{"compound": "bare Cu(100) surface", "system": "ordered monolayer of the phosphonic acid C11H25O3P (R-PO(OH)2 → RPO3H* + ½ H2, R = undecyl), coverage 4.51 molecules nm⁻², 2 per surface cell", "method": "r²SCAN+rVV10 on rev-vdW-DF2 geometries", "remark": "this kind of calculation missed its lab check; such changes were mostly too negative", "Φ_coated − Φ_uncoated [eV]": -0.87}